DFT results

When Cr_{Si} in ordered Ge0.25Si0.75 [P-4m2] (an ordered alloy, on the 2g site with 2 Si + 2 Ge neighbours at a mean 2.38 Å) is calculated with r2SCAN, the closest chromium–silicon distance, charge state 0 is 2.42 Å, the magnitude of the Cr displacement from its lattice site for defect charge 0 is 0.03 Å, the closest chromium–silicon distance, charge state -1 is 2.41 Å and the magnitude of the Cr displacement from its lattice site for defect charge -1 is 0.11 Å. When Cr_{C} in 4H-SiC (on the 2a site with 4 Si neighbours at a mean 1.89 Å) is calculated with HSE06, the closest chromium–silicon distance, charge state 0 is 2.14 Å, the magnitude of the Cr displacement from its lattice site for defect charge 0 is 1.09 Å, the closest chromium–silicon distance, charge state -1 is 2.09 Å and the magnitude of the Cr displacement from its lattice site for defect charge -1 is 1.10 Å.